Computed values

According to HSE06 on r²SCAN geometries, an O atom (bonded to 2 Ga; to 2 Ga and 1 Zn without the defect; 1.49 Å from the defect) at interstitial H (charge +1; as a hydroxyl; nearest metals Ga at 2.5 Å, Ga at 2.6 Å, In at 2.6 Å, In at 2.7 Å and In at 2.7 Å) in amorphous InGaZnO4 (cooled at 3 K/ps) (remark: such values missed their lab check; a learned potential made the glass; the sign means little, as η is near 1) has a quadrupole coupling C_Q of ¹⁷O of 3.61 MHz.